Calculated properties

r2SCAN meta-GGA run on Y11Ni4In9 (space group Cmmm), r2SCAN structure, axes c < a < b finished: average carrier speed at the Fermi level = 3.90 ×10⁵ m/s